Calculated properties

crystal & symmetry & theory & calculated least direct gap [eV] \\
\hline
Fe2P2O7 & P-1 & r2SCAN+U & 3.54 \\